Calculated properties

Q: What does r2SCAN+rVV10 give for Ba4SiTeI2 (space group No. 10)?
A: The solar absorptance α_s (opaque) is 78 %, the T_lum (film thickness 10 nm) is 67 %, the width of the hyperbolic region is 0.00 eV and the mean ε2 over 800–2500 nm (interband only, no Drude term) is 3.8.